Calculated properties

crystal  case  method  remark  log10 of the uptake rate on H-terminated SiGe over that on SiO2 (400 °C)  log10 of the uptake rate on H-terminated SiGe over that on SiO2 (500 °C)  log10 of the uptake rate on H-terminated SiGe over that on SiO2 (600 °C)
Si0.5Ge0.5(100)-(2×1), with one H on each dimer atom versus amorphous SiO2 with 4.1 OH per nm²  initial uptake of Si2H6 with no inhibitor, precursor partial pressure 10 Pa  transition-state theory on optB88-vdW//r2SCAN+rVV10 (no better than guessing on published processes)  r2SCAN+rVV10 missed its lab check on sticking probabilities; first steps on ideal surfaces, not a film's selectivity; one patch of a glass that a learned potential made; the slab has a lower form; this approach missed its lab check on selectivity  -3.1  -2.7  -2.3